Q: What does PBEsol give for AuB2C2Li in Imm2?
A: The theoretical density is 7.286 g/cm^3, the mean NN distance is 1.830 Å, the lattice parameter along the a axis is 2.732 Å, the cell parameter along the b axis is 17.29 Å, the unit-cell edge length c is 4.815 Å and the mean bond length between the Au site and its 18 nearest neighbours is 2.744 Å.

Q: What does PBE+D3(BJ) give for HfMoS4 in P-6m2?
A: The theoretical density is 5.811 g/cm^3, the mean NN distance is 2.474 Å, the lattice parameter along the a axis is 3.324 Å, the unit-cell edge length c is 12.03 Å and the mean bond length between the Hf site and its 6 nearest neighbours is 2.507 Å.